First-principles data

Compound, Symmetry, System, Functional, Remark, Result
orthorhombic Zr₂Nb₂BiSb, Cmcm, -, HSE, -, mean density of states in a window of roughly ±0.4 eV centred on EF 0.420 states/eV per atom; maximum zone-centre phonon frequency ω_max of the modelled cell 246.2 cm⁻¹
tetragonal VMo₈, I4/mmm, "neutral vanadium on the Mo site (next to 8 Mo), 27-atom cell", r2SCAN+SOC, -, mean density of states in a window of roughly ±0.4 eV centred on EF 0.565 states/eV per atom
orthorhombic ordered AgSn₀.₅Ge₀.₅Te₂, Fmm2, "neutral Ag on the Ge site, 32-atom cell", optB88-vdW, -, mean density of states in a window of roughly ±0.4 eV centred on EF 0.356 states/eV per atom
tetragonal Cr₄NiGaS₈, I4̄m2, "Se substitutional on S (next to 3 Cr and 1 Ni), 1 in 16", r²SCAN, -, mean density of states in a window of roughly ±0.4 eV centred on EF 0.267 states/eV per atom; spin polarisation in the vicinity of the Fermi level -15.97 %; total spin moment ms of the cell 26 μ_B; largest atomic spin magnetic moment 3.009 μ_B
tetragonal Pd₃Ge, I4/mcm, "Li substitutional on Pd (13-fold site), 1 in 24", HSEsol, -, mean density of states in a window of roughly ±0.4 eV centred on EF 0.208 states/eV per atom
β-zirconium monosilicide, -, "In substitutional on Si, 1 in 12", AM05, -, mean density of states in a window of roughly ±0.4 eV centred on EF 0.341 states/eV per atom
TiTaMn4, F-43m, -, r²SCAN, doubtful, mean density of states in a window of roughly ±0.4 eV centred on EF 0.750 states/eV per atom; spin polarisation in the vicinity of the Fermi level 48.16 %; largest atomic spin magnetic moment 1.883 μ_B
TiNiSi4, C2/m, "neutral Ti vacancy, 36-atom cell", r²SCAN, -, mean density of states in a window of roughly ±0.4 eV centred on EF 0.325 states/eV per atom
3R-niobium(IV) selenide, -, -, r²SCAN, -, mean density of states in a window of roughly ±0.4 eV centred on EF 0.712 states/eV per atom
tetragonal YbRh₂Si₂ (ytterbium dirhodium disilicide), I4/mmm, "neutral vacant Si site, 25-atom cell", MS2, doubtful, mean density of states in a window of roughly ±0.4 eV centred on EF 0.415 states/eV per atom
trigonal ordered Hf₀.₂₅Zr₀.₇₅Sb₀.₅P₀.₅, P3m1, "neutral vacant Hf site, 32-atom cell", rev-vdW-DF2, -, mean density of states in a window of roughly ±0.4 eV centred on EF 0.466 states/eV per atom
monoclinic Ni₂Au₂In, C2/c, "Sn substitutional on In, 1 in 6", vdW-DF2, -, mean density of states in a window of roughly ±0.4 eV centred on EF 0.618 states/eV per atom